When Mn impurity in cubic trinickel silicide in Pm-3m, cubic (rich limits set by the pure elements or spontaneous vacancies, ignoring other compounds) is calculated with r2SCAN (remark: this method missed its lab check; this route is in doubt), the activation energy for Ni-vacancy-mediated diffusion at equilibrium under Ni-rich conditions, referenced to the most stable site is 3.11 eV and the Si-rich equilibrium activation enthalpy of diffusion via V_Ni, with its most stable site as the zero of energy is 2.08 eV. When Mg impurity in orthorhombic dinickel silicide in Pnma, orthorhombic (rich limits set by the pure elements or spontaneous vacancies, ignoring other compounds) is calculated with PBEsol on r2SCAN geometries (remark: the same calculation in r2SCAN missed its lab check), the activation energy for Ni-vacancy-mediated diffusion at equilibrium under Ni-rich conditions, referenced to the most stable site is 4.38 eV and the Si-rich equilibrium activation enthalpy of diffusion via V_Ni, with its most stable site as the zero of energy is 1.59 eV.